Simulation summary

| Formula | Symmetry | System | Theory | Result |
|---|---|---|---|---|
| Cu2SrO3 | Cmmm, #65 | -1% biaxial strain in the (001) plane | RPBE | density of states within about 0.2 eV of the Fermi energy 0.329 states/eV per atom; E_strain 3.028 meV/atom; direction-averaged in-plane stress σ_ip (positive for tension) -3.452 GPa |
| Sn3GeSi2N8 | Imm2 | +2.25% shear strain between [001] and [010] | DFT-PBEsol | conduction-band effective mass 0.18 m₀ |